| Compound | Symmetry | System | Theory | Remark | Result | experiment |
|---|---|---|---|---|---|---|
| tetragonal MgLa2 | I4/mmm | at p = 4.5 GPa | DFT (r2SCAN) | - | change in volume -12.27 % | - |
| tetragonal Fe5Si7 | I4mm | under biaxial strain of -3% in the (001) plane | DFT (r2SCAN) | doubtful | volume 12.2 Å³ per atom | - |
| rhombohedral niobium disulfide | R-3m | uniaxially strained by -1% along [11-20] | HSE06+D3(BJ) | - | density of states within about 0.2 eV of the Fermi level 0.452 states/eV per atom; mean Fermi velocity 5.653 10⁵ m/s; energy relative to the unstrained cell 1.086 meV/atom; uniaxial stress, positive in tension -1.870 GPa | - |
| trigonal ordered Al0.5Ga0.5N | P-3m1 | - | PET-OMAD-S+D3(BJ) (machine-learned potential) | - | formation energy -0.89 eV per atom | - |
| YPd6Sb | P4/mmm | +1.2% uniaxial strain along [001] | DFT (r2SCAN) | - | density of states within about 0.2 eV of the Fermi level 0.422 states/eV per atom; energy relative to the unstrained cell 0.897 meV/atom; uniaxial stress, positive in tension 1.421 GPa | - |
| orthorhombic Hf6Co4Cu5Au | Amm2 | - | WC | - | density of states within about 0.4 eV of the Fermi level 0.720 states/eV per atom | - |
| ZnTe | P6422 | at 8 GPa | DFT (LDA) | - | calculated smallest direct gap 0.863 eV | ZnTe (zincblende, F-43m) at ambient pressure: band gap = 2.3 eV |
| tetragonal Zr2VAu | P4/mmm | - | PBEsol+DMFT | - | largest lasting moment of a d shell in the paramagnet 1.018 μB; largest instantaneous moment of a d shell 2.126 μB; mass enhancement of the quasiparticles 1.589 | - |
| orthorhombic ordered Hg0.5Zn0.5Se0.5Te0.5 | Pmn21 | uniaxially strained by +1% along [100] | hybrid DFT (HSE06) | - | calculated band gap 0.56 eV | - |
| hexagonal ordered Ta0.5Nb0.5C | P-6m2 | at p = 10 GPa | PET-OMAD-S (machine-learned potential) | without LO-TO splitting | highest zone-center phonon 769 cm⁻¹ | - |
| tetragonal GdMnRuGe2 | I-4m2 | under biaxial strain of +3% in the (001) plane | DFT-PBEsol | - | lattice constant a 4.127 Å; lattice constant c 10.29 Å; density 8.684 g/cm³; mean distance to the nearest neighbour 2.591 Å; shortest distance from Gd to its first shell of neighbours 3.181 Å; longest distance from Gd to its first shell of neighbours 3.299 Å | - |
| trigonal ordered Cs0.5K2.5Sb | P3m1 | - | DFT-PBEsol | without LO-TO splitting | highest zone-center phonon 127 cm⁻¹ | - |